Formula & Case & Theory & Remark & log10 of the summed rate of all one-step unimolecular decomposition pathways in s⁻¹ at 100 °C & log10 of the summed rate of all one-step unimolecular decomposition pathways in s⁻¹ at 200 °C & log10 of the summed rate of all one-step unimolecular decomposition pathways in s⁻¹ at 300 °C & log10 of the summed rate of all one-step unimolecular decomposition pathways in s⁻¹ at 400 °C & Temperature at which the overall one-step unimolecular dissociation rate reaches 0.01 s⁻¹ [°C] \\
\hline
gaseous SiHCl3 & 10 Pa in 100 Pa of N2 & unimolecular rate theory on ωB97M(2)//PBE0-D3(BJ) & the same calculation in ωB97M-V missed its lab check on main-group rates & -27.6 & -18.8 & -13.1 & -9.2 & 740 \\
gaseous Al(iPr-amd)(C2H5)2 & 10 Pa in 100 Pa of N2, iPr-amd: N,N'-diisopropylacetamidinate & unimolecular rate theory on ωB97M-V//PBE0-D3(BJ) & this method missed its lab check on main-group rates & -17.8 & -11.3 & -7.0 & -4.0 & 485 \\
gaseous SiH2Cl2 & 10 Pa in 100 Pa of N2 & unimolecular rate theory on ωB97M-V//PBE0-D3(BJ) & this method missed its lab check on main-group rates & -27.6 & -18.9 & -13.3 & -9.4 & 760 \\
gaseous HCOOH & 10 Pa in 100 Pa of N2 & unimolecular rate theory on PBE0-D3(BJ) & the same calculation in ωB97M-V missed its lab check on main-group rates & -26.2 & -18.0 & -12.8 & -9.1 & 755 \\